DFT results

Q: What does HSE06 hybrid DFT give for LiZn₂O₂(OH) in Cmc2₁?
A: The calculated least direct gap is 3.42 eV.

Task: estimate the r2SCAN meta-GGA result for Ho₂PdSn₆ in Cmmm (remark: 4f moments left out).
Answer: magnetic moment 0.00 μB/atom

Task: estimate the a hydrogen-like model (on r2SCAN's band mass) result for As on Ti's site in In2TiO5 in Pnma (remark: a hydrogen-like estimate).
Answer: defect's deepest level by HSE06, from the nearer band edge 0.01 eV and As's donor level below the conduction-band bottom, by HSE06 0.01 eV

Task: estimate the r2SCAN+rVV10 result for CsLiO in Cmce.
Answer: magnetic moment 0.00 μB/atom

Task: estimate the r2SCAN+rVV10 result for CuHgAlSe₃ in C222₁.
Answer: bulk modulus 65 GPa

Q: What does rev-vdW-DF2 give for ScOI in Pmmn?
A: The density is 4.52 g/cm³ and the energy above competing phases is 21 meV/atom.

Q: What does r2SCAN meta-GGA give for Hf₃Zr₃Si₃P₂Se in Cmcm?
A: The shear modulus is 68 GPa and the Young's modulus is 171 GPa.

Q: What does r2SCAN meta-GGA give for Be2In2O5 in P-1?
A: The density is 5.25 g/cm³ and the cohesive energy is 5.18 eV/atom.

Q: What does r2SCAN meta-GGA give for Li₄CaSi₂S₂ in P3̄m1?
A: The shear modulus is 41 GPa and the Young's modulus is 97 GPa.

Task: estimate the r2SCAN meta-GGA result for ZrSn₂(001) in Cmcm.
Answer: work function 4.08 eV

Q: What does r2SCAN meta-GGA give for Ti₂AuB(010) in Cmcm?
A: The work function is 4.85 eV.

Q: What does the study of adsorption in HSE06 (starting from r2SCAN+rVV10's structures) give for K₂Ag₈MnAl₅F₂₈(001) in P4/m (slab: large) (remark: on one of two sides that nearly tie)?
A: The adsorption energy of CO by HSE06 is -0.75 eV.

Q: What does r2SCAN meta-GGA give for the helium interstitial (Heᵢ) in Na₂GeO₃ in Cmc2₁ (remark: in a cell of 24 atoms)?
A: The binding energy of one added He atom is -0.49 eV and the volume that one added He atom takes up is 3.5 Å³.

Task: estimate the r2SCAN+rVV10 result for the (190) surface of LiMg2Te2I in Cmc21.
Answer: surface energy 0.36 J/m2

Task: estimate the r2SCAN+U result for BaY₂MnO₅ in Pnma.
Answer: density 5.86 g/cm³ and energy above competing phases 8 meV/atom

Q: What does r2SCAN meta-GGA give for NiIr in Pnma?
A: The bulk modulus is 269 GPa.